Calculated properties

cubic MgO (Fm-3m), N_O-V_O pair, charge +2, spin 1/2, about C2 symmetry, nucleus: O with 6 Mg at 2.07 to 2.17 Å, 2.9 Å from the atom with the most spin, mean of 2 alike / HSE06 / isotropic part of the ¹⁷O hyperfine tensor: -3.74 MHz / axial component of the ¹⁷O hyperfine tensor, (A∥ − A_iso)/2: -3.68 MHz / oxygen-17 quadrupole coupling constant (QCC): -0.70 MHz / η: 0.89 / Voronoi spin population of the atom: 0.019 electrons / spin-up minus spin-down s occupation in the atom's PAW sphere: 0.001 electrons
α-cristobalite SiO2(101) with 2.4 OSiMe3 and 2.4 OH per nm², C atom (in a molecule with no bond to the surface; bonded to 2 H, C and Si) of intact adsorbed Si(nPr)(OMe)3, coverage 0.61 per nm² / PBEsol ΔSCF on r2SCAN+rVV10 geometries (remark: not checked against measurements; one of several forms of this termination) / core-level C 1s binding-energy shift (relative to C bonded to 2 H, C and Si in gaseous Si(nPr)(OMe)3): -0.36 eV
non-crystalline In–Ga–Zn oxide with [In]:[Ga]:[Zn] = 2:3:1, In atom (bonded to 5 O; 4.00 Å from the defect) at an O vacancy (charge 0; the missing O was bonded to 2 In, 1 Ga and 1 Zn; nearest metals In at 1.9 Å, Ga at 2.2 Å, Zn at 2.4 Å, In at 2.8 Å and Ga at 3.5 Å) / r2SCAN (remark: such values missed their lab check, which had only other elements; a learned potential made the glass) / ¹¹⁵In NMR quadrupolar coupling parameter C_Q: 163 MHz / quadrupole asymmetry parameter η: 0.31
alpha-Al2O3, Hf_Al-Hf_Al pair, charge 0, spin 1, about Ci symmetry, nucleus: Al with 6 O at 1.84 to 1.99 Å, 3.27 Å from the atom with the most spin, mean of 2 alike / DD-PBE0 on HSE06 geometries (remark: the ground state is unsure) / aluminum-27 nuclear quadrupole coupling eQV_zz/h: -3.00 MHz / Voronoi spin population of the atom: 0.005 electrons
bare Rh(111) slab, C atom (in C3NiO3; bonded to O and Ni, and to Rh of the surface; one of 2 alike) of the adsorbed product of the step Ni(CO)4 → Ni(CO)3* + CO*, adsorbed at an areal density of 1.01/nm² / r2SCAN ΔSCF on r2SCAN+rVV10 geometries (remark: its lab check passed, but had no case like this; the product may have lower forms) / EB(C 1s) (EF = 0, calibrated to one experimental line): 285.71 eV
freestanding (100)-oriented tetragonal Hf0.5Zr0.5O2 (P42/nmc) thin film with a thickness of 8 cation layers, orientation given in the axes of a 3.6 × 3.6 × 5.2 Å cell, Hf planes alternating with Zr planes, 3 HF per surface, in-plane cell area 37 Å² / PBEsol on r2SCAN+rVV10 geometries (remark: not checked against measurements) / parent-crystal ΔE vs. bulk monoclinic (P21/c): 106.7 meV per cation
first intermediate in the aqueous cleavage of the Si-O bond of SiF3-OHf(OH)3 (a cluster model of a silicate of Hf) by H3PO4, 3 further explicit waters, etchant at 1 mol/L, associative path; at this point: adduct / ωB97M-V/SMD//B3LYP-D4 / Si–O(leaving group) Wiberg bond index: 0.73 / IAO charge on the central Si atom: 2.00 e / IAO-derived partial atomic charge on the O being displaced: -0.90 e
Ta on the Ru site at the Σ3 (111)[1-10] symmetric tilt grain boundary of CsCl-type RuAl, solute coverage 1.62 atoms/nm² / LAK + Landauer transport (remark: the same calculation in r2SCAN missed its lab check on pure metals' clean boundaries; may not be converged) / ΔγGB (specific resistance change from the clean GB): 0.17 fΩ m² / resistance-area product: 1.70 fΩ m² / mean reflection coefficient for electrons: 70.2 % / Landauer–Büttiker conductance per unit area: 0.4125 ×10¹⁵ S/m²
low-density a-InGaZnO4 model with ρ = 4.75 g·cm⁻³, O atom (neighbours Ga at 1.82 Å (which has 4 O), In at 2.12 Å (5 O), In at 2.14 Å (3 O); 3.41 Å from the defect) at an O vacancy holding one H (charge 0; as H on metal; the missing O was bonded to 2 In and 1 Ga; nearest metals Ga at 1.8 Å, In at 2.3 Å, Zn at 2.9 Å, In at 3.0 Å and Ga at 3.1 Å) / r2SCAN (remark: a learned potential made the glass; this form is never the stable one in HSE06) / s-like net spin within the atom's PAW radius: 0.010 electrons / l = 1 projected spin population in the atom's PAW augmentation sphere: 0.053 electrons
monoclinic HfO2, Sr_Hf-H_i pair, charge 0, spin 1/2, about C1 symmetry, nucleus: H with 1 O at 0.97 Å, 1 Hf at 2.36 Å and 1 Sr at 2.75 Å, part of the defect, 3.88 Å from the atom with the most spin / DD-PBE0 on HSE06 geometries (remark: this charge is never the stable one) / ¹H isotropic hyperfine coupling constant: 0.00 MHz / ¹H dipolar hyperfine coupling T (A∥ = a_iso + 2T): 0.98 MHz / Voronoi spin population of the atom: 0.000 electrons
Ta_W in free-standing monolayer 2H-WS2 under 2% biaxial compressive strain / HSE06 / charge state with the lowest formation energy at midgap EF: -1 e / most positive thermodynamically stable charge: 0.00 e / lowest accessible stable charge state q: -1 e
beta-Ga2O3 (C2/m), F on O's site next to Mg on Ga's site, charge 0, on the O site with 3 Ga at 1.84 to 1.94 Å and the Ga site with 6 O at 1.94 to 2.07 Å / r2SCAN / average Bader charge of 3 O atoms 3.1 Å from the defect center: -1.32 e / Bader atomic charge at a single O site (distance to defect centre: 3.7 Å): -1.29 e / Bader atomic charge at a single Ga site (distance to defect centre: 3.8 Å): 2.00 e / Bader atomic charge at a single O site (distance to defect centre: 3.8 Å): -1.29 e / Bader atomic charge at a single O site (distance to defect centre: 3.9 Å): -1.30 e
CaMgSi2O6 in the amorphous state, reaction Ca-O + HF → Ca-F + H-O of one molecule with one Ca-O bond, one representative 2.36 Å Ca–O bond, attacked Ca bonded to 6 O, leaving O bonded to 1 Si, 1 Mg and 1 Ca at 104° and 129° to the bond / r2SCAN+rVV10 (remark: a learned potential made the glass; other bonds change too; the attacked bond doesn't fully break) / ZPE correction to the reaction energy (from the gas-phase molecule and pristine glass): 0.10 eV
gas-phase dissociation Ge(NH2)(dmamp) → Ge(dmamp) + NH2, dmamp: 1-dimethylamino-2-methyl-2-propoxo / r2SCAN-D4//ωB97X-D3(BJ) (remark: not checked against measurements) / dissociation energy at 0 K: 3.32 eV
amorphous In-Ga-O with In:Ga = 1:5, Ga atom (bonded to 4 O; to 5 O without the defect; 2.37 Å from the defect) at an O vacancy (charge 0; the missing O was bonded to 3 Ga; nearest metals Ga at 1.9 Å, Ga at 2.2 Å, Ga at 2.4 Å, Ga at 2.6 Å and Ga at 3.9 Å) / r2SCAN (remark: such values missed their lab check; a learned potential made the glass) / nuclear quadrupole coupling constant C_Q of ⁷¹Ga: 27.0 MHz / quadrupole asymmetry parameter η: 0.36
solid Fe(C11H16BO2)(C5H5) (C11H16BO2 has SMILES CC1(C)OB([c-]2cccc2)OC1(C)C), molecular crystal, SG P21/c, 4 f.u./primitive cell / r2SCAN+rVV10//rev-vdW-DF2 (remark: the same calculation in rev-vdW-DF2 missed its lab check on differences between like compounds) / sublimation energy at 0 K without ZPE: 128.0 kJ mol⁻¹ / molar enthalpy of sublimation at T = 298 K, taken as the electronic sublimation energy minus 2RT: 123.1 kJ mol⁻¹
orthorhombic ZrSi2 (Cmcm), Na_Zr, chemical-potential range limited by precipitation of the pure elements or by vacancies forming spontaneously, without other compounds as competing phases / optB86b-vdW on r2SCAN geometries (remark: not checked against measurements) / Na impurity formation energy in the Zr-rich limit, referenced to bulk Na: 3.27 eV / Na impurity formation energy in the Si-rich limit, referenced to bulk Na: 1.26 eV
monoclinic ZrO2 (P2_1/c), Al_Zr-Ge_Zr pair, charge 0, spin 1/2, about C1 symmetry, nucleus: Al with 6 O at 1.88 to 2.01 Å, part of the defect, 1.93 Å from the atom with the most spin / HSE06 (remark: a lower, rearranged state exists; the isotropic part lacks core polarization) / smallest-magnitude principal value of the ²⁷Al hyperfine tensor: -19.3 MHz / aluminum-27 A-tensor principal value ranked second by magnitude: -22.6 MHz / largest-magnitude principal component of A(²⁷Al): -22.8 MHz
clean In0.5Ga0.5As(110) slab, surface In atom (bonded to 3 As, and to I of the adsorbate; 0.3 Å below the adsorbate-free surface's top heavy atom) beside reacted SiH2I2 (split into H2ISi (on As) and I (on In)), adsorbed at an areal density of 0.69/nm² / r2SCAN+rVV10 (remark: the alloy is an ordered stand-in; other products may be lower) / min. In-As bond distance: 2.60 angstrom / longest In–As bond length: 2.75 angstrom / r(In_surf–I_ads): 2.73 angstrom
gas-phase reaction Hf(MeCp)2(CH3)2 + SiF(OH)(OSiH3)2 → Hf(OSiF(OSiH3)2)(MeCp)(CH3)2 + MeCpH, second reactant: a molecular model of a silanol beside a fluoride; surface modeled: silica; MeCpH: 1-methylcyclopentadiene / PBE0-D3(BJ)//ωB97X-D3(BJ) (remark: not checked against measurements) / reaction enthalpy ΔHr (298 K): -18.4 kJ mol⁻¹
the reaction Ir(MeCp)(cod)* → Ir(cyclo[CCH2CH2CHCHCH2CH2CH])(MeCp)* + H* on Ir(211) precovered with 7.7 NH per nm², 1.82 nm² cell, cod: 1,5-cyclooctadiene / harmonic transition-state theory on rev-vdW-DF2 (remark: this method missed its lab check on clean surfaces' barriers; any barrier to entering the layer is left out; DFT didn't follow the whole path; may be too fast, as any rise to the separated fragments isn't counted) / common logarithm of the reaction probability per surface collision from the gas phase at 300 °C, layer blocking not included: -6.8
Cu diffusion in bulk Ru / RPBE+D4 (remark: the same calculation in r2SCAN missed its lab check) / ΔE_sub of Cu relative to the most stable Cu state there: 0.00 eV / energy of substitutional Cu paired with an Ru-site vacancy, relative to the lowest-energy Cu state there: 3.08 eV
an O vacancy near the interface of SiO2 on the polar faces of Al0.25Ga0.75N, 1.4 Å into the amorphous SiO2 from interface 2, the N face, (000-1), of Al0.25Ga0.75N against SiO2, at a site bonded to 2 Si / HISS (remark: one site in one model; a metastable level in HSE06; not converged with the cell's size; the same calculation in HSE06 missed its lab check) / E(+2/+1) − EV, with EV of Al0.25Ga0.75N: 2.94 eV
tetragonal TaP (I4_1md), freestanding 0.57 nm (001) film, asymmetric slab of 4 atomic layers, ordered H adlayer (9 atoms/nm²) on the Ta-terminated top surface, 300 K, transport along the lower-conductivity in-plane <100> direction / PBEsol on rescaled r2SCAN geometries (remark: not checked against measurements; the relaxation wasn't fully converged; functionals differ widely on its moments) / conductance per unit width in the ballistic limit: 3.23 G₀/nm / area-specific ballistic conductance G_bal/A: 0.442 ×10¹⁵ S/m² / specific ballistic conductance (G/A) divided by its bulk value: 8.68 / electrical conductivity normalized to the bulk value for the same constant relaxation time: 4.04 / ballistic conductance relative to the clean film along the same crystal direction: 0.662
amorphous Ga-Zn-O with Ga:Zn = 1:2, Zn atom (bonded to 4 O at 1.91 to 2.06 Å) (the 3rd highest in coupling of 3 such), quenched structure 4, no defects / r2SCAN (remark: such values missed their lab check; a learned potential made the glass) / ⁶⁷Zn C_Q: -22.4 MHz / quadrupole asymmetry parameter η: 0.77
non-crystalline In–Ga–Zn oxide with [In]:[Ga]:[Zn] = 3:1:1, pristine structure / r2SCAN with semicore states (remark: such values missed their lab check, which had only other elements; a learned potential made the glass) / mean absolute ¹¹⁵In quadrupolar coupling constant C_Q averaged over 8 quenched samples: 219 MHz / mean absolute C_Q(¹¹⁵In), min. of 8 quenched samples: 202 MHz / site-averaged absolute QCC (C_Q) of In-115, maximum among 8 quenched structures: 230 MHz / 1σ scatter of the mean quadrupole coupling constant magnitude C_Q of ¹¹⁵In over 8 quenched samples: 9 MHz
AlH3(N(CH3)3) adsorbed on Al/Ni-terminated NiAl(110) precovered with 3.7 (Cp) per nm², 1.64 nm² of surface per periodic cell / optB88-vdW//rev-vdW-DF2 (remark: the same calculation in rev-vdW-DF2 missed its lab check on clean surfaces; the layer rearranges into a higher form than its reference, and a lower one may exist) / surface binding energy of the adsorbate, Eb (negative if bound): -1.24 eV
gaseous PtHBrCl2(CO) / ωB97X-D3(BJ) / dipole moment: 4.00 D
Mn at the coincidence interface of Mo(110) with N-terminated TiN(111), one solute atom per 0.98 nm², matched at 14:13 surface cells, rotated by 0.8°, TiN strained by 0.2% and -2.7% / PBEsol (remark: the same calculation in r2SCAN missed its lab check; an idealized interface, with no sites tried inside the TiN; the fracture surfaces are metastable) / solute-induced change in the work of separation per solute atom in the Rice-Wang model, solute on the TiN side after fracture (negative = embrittling): -1.89 eV
ScCp3 adsorbed on Al/Sc-terminated Al3Sc(111) precovered with 6.9 CH3 per nm², 2.03 nm² of surface per periodic cell / r2SCAN+rVV10//rev-vdW-DF2 (remark: the same calculation in rev-vdW-DF2 missed its lab check on clean surfaces; it binds differently on the clean surface) / weakening of adsorption relative to the clean surface (positive if weaker): 0.85 eV
Al-terminated θ-CuAl2(001)/TiN(001) coincidence interface with S on the Al site, area per solute 0.72 nm², supercell with 1:4 surface cells, rotation angle 0°, in-plane strains in TiN of 0.3% and 0.3% / r2SCAN (remark: not checked against measurements; an idealized interface, with no sites tried inside the TiN) / impurity segregation energy to the cleaved TiN face from substitutional solution in bulk CuAl2 (negative favours segregation): -0.65 eV
gas-phase reaction Ru(cyclo[CHCHCHCHN])(EtCp) + SiH(OSiH3)3 → RuH(cyclo[CHCHCHCHN]) + Si(OSiH3)3(cyclo[C(CH2CH3)CHCHCHCH]), second reactant: a molecular model of a hydride; surface modeled: silica / transition-state theory with Eckart tunneling on r2SCAN-D4//ωB97X-D3(BJ) (remark: not checked against measurements; in ωB97M-V at 300 °C it's limited by the products' separation, so only an upper bound) / log₁₀ of the second-order rate constant (cm³ molecule⁻¹ s⁻¹) in the infinite-pressure limit at 100 °C: -55.1 / log₁₀ of the second-order rate constant (cm³ molecule⁻¹ s⁻¹) in the infinite-pressure limit at 200 °C: -45.3 / log₁₀ of the second-order rate constant (cm³ molecule⁻¹ s⁻¹) in the infinite-pressure limit at 300 °C: -38.8 / log₁₀ of the second-order rate constant (cm³ molecule⁻¹ s⁻¹) in the infinite-pressure limit at 400 °C: -34.3